Crystal	Space group	Case	Theory	Remark	Result
LaPdGa	No. 44	-	PET-OMat-S (machine-learned potential)	-	energy of formation -0.85 eV per atom
NbTaS3Te	No. 156	-	AM05+SOC	-	density of states within about 0.2 eV of the Fermi level 0.905 states/eV per atom
Tl2Au4SbBi	No. 69	-	DFT (PBEsol)	without LO-TO splitting	top optical phonon 121 cm⁻¹
HfAgNiAl	P63mc	-	DFT (PBEsol)	-	calculated band gap 0.00 eV
Nb5Fe	Cmmm	on the lattice of V5Fe	hybrid DFT (HSE06)	without LO-TO splitting	top optical phonon 396 cm⁻¹
AgNi4Sn	No. 216	-	DFT (r2SCAN)	-	lattice constant a 6.800 Å; density 9.744 g/cm³; mean distance to the nearest neighbour 2.542 Å; mean distance from Ni to its 6 nearest neighbours 2.404 Å
LiTlCl2	No. 63	under biaxial strain of -3% in the (010) plane	WC	-	calculated band gap 3.04 eV
Ti2HgCl4	No. 12	at 1.5 gigapascals	DFT-LDA	without LO-TO splitting	top optical phonon 427 cm⁻¹